DFT results

crystal & symmetry & method & remark & phonon-limited electrical resistivity along a at 295 K [μΩ·cm] & b-axis phonon-limited resistivity at 295 K [μΩ·cm] & electrical resistivity due to phonon scattering at 295 K, current along c [μΩ·cm] & phonon-limited electrical resistivity at 295 K, averaged over directions [μΩ·cm] \\
\hline
AlLu$_2$Ni$_2$ & Immm, no. 71 & RPBE + Boltzmann transport & the same calculation in r2SCAN missed its lab check & 11.7 & 45.7 & 24.2 & 20.2 \\